Computed values

hcp Ru(0001) / B20 CoSi(001) junction, stacking from bottom to top, 15:5 coincidence cell, strain ≤ 1.2%, close-packed rows rotated by 3° from one crystal to the next
functional: LDA + Landauer transport
remark: the same calculation in r2SCAN missed its lab check on sharp joins of pure metals; an idealized interface; sensitive to the cell, as the crystal has few channels; its magnetic state is unsure
spin-up areal resistance: 34.6 fΩ m²
spin-down channel area-specific resistance: 34.5 fΩ m²

Mn at the Σ5(001) twist GB in fcc Rh, replacing Rh, 2.77 solute atoms per nm²
functional: PBEsol + Landauer transport
remark: the same calculation in r2SCAN missed its lab check on pure metals' clean boundaries; what a magnetic solute adds depends strongly on the functional; may not be converged
spin-up areal resistance: 0.946 fΩ m²
spin-down channel area-specific resistance: 1.08 fΩ m²

Σ5 (310)[001] symmetric tilt grain boundary of Cu3Au-type Al3Sc with substitutional Ti on Al sites, 0.95 at/nm² of solute
functional: r²SCAN + Landauer transport
remark: this method missed its lab check on pure metals' clean boundaries; what a magnetic solute adds depends strongly on the functional; the functionals differ on the solute's moment; may not be converged
spin-up areal resistance: 3.79 fΩ m²
spin-down channel area-specific resistance: 3.77 fΩ m²

(33-62) boundary between twin-related grains of WC-type TaN
functional: r²SCAN + Landauer transport
remark: this method missed its lab check on pure metals' clean boundaries; sensitive to the cell, as the crystal has few channels
spin-up areal resistance: 114 fΩ m²
spin-down channel area-specific resistance: 94.9 fΩ m²

Mn at the Σ17 (410)[001] symmetric tilt grain boundary in fcc Cu, replacing Cu, 1.26 solute atoms per nm²
functional: PBEsol + Landauer transport
remark: the same calculation in r2SCAN missed its lab check on pure metals' clean boundaries; the functionals differ widely on the added resistance; what a magnetic solute adds depends strongly on the functional; may not be converged
spin-up areal resistance: 0.265 fΩ m²
spin-down channel area-specific resistance: 0.379 fΩ m²

the bcc Mo(110) / about 14 Å of melt-quenched MoO2 / bcc Mo(110) junction, the lowest in energy of 3 small samples, listed from the bottom up, close-packed rows parallel
functional: r²SCAN + Landauer transport
remark: this method missed its lab check on sharp joins of pure metals; a learned potential made the glass
spin-up areal resistance: 81.2 fΩ m²
spin-down channel area-specific resistance: 183 fΩ m²

Mn solute at the (11-23)[1-100] STGB in hcp Ru, replacing Ru, 3.63 solute atoms per nm²
functional: PBEsol + Landauer transport
remark: the same calculation in r2SCAN missed its lab check on pure metals' clean boundaries; what a magnetic solute adds depends strongly on the functional; may not be converged
spin-up areal resistance: 1.23 fΩ m²
spin-down channel area-specific resistance: 1.28 fΩ m²

pair of B20-CoSi(001) leads joined through 7.8 × 10¹⁴ atoms cm⁻² of carbon, stack order bottom → top, close-packed rows ∥
functional: r²SCAN + Landauer transport
remark: this method missed its lab check on sharp joins of pure metals; an idealized interface; sensitive to the cell, as the crystal has few channels; a lower structure may exist
spin-up areal resistance: 81.9 fΩ m²
spin-down channel area-specific resistance: 109 fΩ m²

Σ29 (520)[001] symmetric tilt grain boundary in CsCl-type RuAl
functional: PBEsol + Landauer transport
remark: the same calculation in r2SCAN missed its lab check on pure metals' clean boundaries; a lower structure may exist; its magnetic state is unsure
spin-up areal resistance: 4.27 fΩ m²
spin-down channel area-specific resistance: 4.27 fΩ m²

Al-site Mn in the Σ5 (310)/[001] symmetric tilt GB of NiAl with the CsCl structure, 1.29 at/nm² of solute
functional: LDA + Landauer transport
remark: the same calculation in r2SCAN missed its lab check on pure metals' clean boundaries; what a magnetic solute adds depends strongly on the functional; may not be converged
spin-up areal resistance: 1.11 fΩ m²
spin-down channel area-specific resistance: 1.27 fΩ m²

(21-32) TB in hcp-Ti
functional: r²SCAN + Landauer transport
remark: this method missed its lab check
spin-up areal resistance: 5.43 fΩ m²
spin-down channel area-specific resistance: 5.39 fΩ m²

Mn on the Si sublattice at the (011) twin in C54 TiSi2, 3.53 solute atoms per nm², axes named a < b < c
functional: r²SCAN + Landauer transport
remark: this method missed its lab check on pure metals' clean boundaries; what a magnetic solute adds depends strongly on the functional; the functionals differ on the solute's moment; may not be converged
spin-up areal resistance: 4.08 fΩ m²
spin-down channel area-specific resistance: 2.88 fΩ m²

Mn at the Σ11 (113)[1-10] symmetric tilt grain boundary in fcc Ir, substituting for Ir, 1.17 solute atoms per nm²
functional: PBEsol + Landauer transport
remark: the same calculation in r2SCAN missed its lab check on pure metals' clean boundaries; what a magnetic solute adds depends strongly on the functional; may not be converged
spin-up areal resistance: 0.603 fΩ m²
spin-down channel area-specific resistance: 0.664 fΩ m²

fcc Cu(111)/CsCl-type RuAl(110) interface, bottom-up layer order, 18:8 surface-cell ratio, up to 1.3% applied strain, close-packed rows parallel
functional: r²SCAN + Landauer transport
remark: this method missed its lab check on sharp joins of pure metals; an idealized interface; it has moments that may be an artifact
spin-up areal resistance: 2.17 fΩ m²
spin-down channel area-specific resistance: 2.05 fΩ m²

Mn at the Σ5 symmetric tilt GB in bcc Mo with boundary plane (310) and tilt axis [001], replacing Mo, 1.27 solute atoms per nm²
functional: PBEsol + Landauer transport
remark: the same calculation in r2SCAN missed its lab check on pure metals' clean boundaries; the functionals differ widely on the added resistance; what a magnetic solute adds depends strongly on the functional; the functionals differ on the solute's moment; may not be converged
spin-up areal resistance: 1.45 fΩ m²
spin-down channel area-specific resistance: 1.29 fΩ m²

Σ11 (113)[1-10] symmetric tilt grain boundary of CaF2-structured CoSi2 with substitutional Co on Si sites, 1.07 at/nm² of solute
functional: LDA + Landauer transport
remark: the same calculation in r2SCAN missed its lab check on pure metals' clean boundaries; what a magnetic solute adds depends strongly on the functional; the functionals differ on the solute's moment; may not be converged; its magnetic state is unsure
spin-up areal resistance: 3.23 fΩ m²
spin-down channel area-specific resistance: 3.23 fΩ m²

C40 VSi2(0001) / 7 atomic planes of N-terminated rock-salt TiN(111) / C40 VSi2(0001) junction, written from the bottom layer up, lattice-matched with 3:7:3 surface cells, strains up to 0.6%, close-packed rows misoriented by 18° at the lower interface and 18° at the upper
functional: LDA + Landauer transport
remark: the same calculation in r2SCAN missed its lab check on sharp joins of pure metals; an idealized interface; its magnetic state is unsure; a lower structure may exist
spin-up areal resistance: 10.5 fΩ m²
spin-down channel area-specific resistance: 10.5 fΩ m²

the bcc W(110) / 2 atomic planes of hcp Ti(0001) / bcc W(110) junction, listed from the bottom up, matched at 15:14:15 surface cells, strained by up to 1.3%, close-packed rows parallel
functional: LDA + Landauer transport
remark: the same calculation in r2SCAN missed its lab check on sharp joins of pure metals; an idealized interface; a layer is distorted or partly rebuilt; its magnetic state is unsure
spin-up areal resistance: 3.56 fΩ m²
spin-down channel area-specific resistance: 3.56 fΩ m²